Q: What does VASP (PBEsol) give for WS₂:Nb (N_Nb = 10^20.7 cm⁻³, T_growth = 1000 °C, anion share = 0.85)?
A: The log10 of the hole concentration in cm⁻³ is 20.70, the log₁₀ solid solubility (cm⁻³) is 20.90 and the supersaturation (μ − μ_sat) is -0.155 eV.

Q: What does VASP (PBEsol with hybrid band edges) give for SnS:Na (N_Na = 10^19.7 cm⁻³, T_growth = 700 °C, anion share = 0.9)?
A: The log10 of the hole concentration in cm⁻³ is 19.90 and the log₁₀ of the concentration of compensating charges in cm⁻³ is 15.18.